According to DFT (PBEsol), a sheet of AlIn5TeSe3S2 (remark: doubtful: the cell and its end members may not have kept one structure) has a mixing energy relative to isostructural In₆TeSe₃S₂ and Al₆TeSe₃S₂ sheets of -8.479 meV atom⁻¹. At the r2SCAN+D4 level, a 2D sheet of Al₄In₂TeSe₃S₂ (remark: doubtful: the cell and its end members may not have kept one structure) shows a mixing energy relative to isostructural In₆TeSe₃S₂ and Al₆TeSe₃S₂ sheets of -19.08 meV atom⁻¹.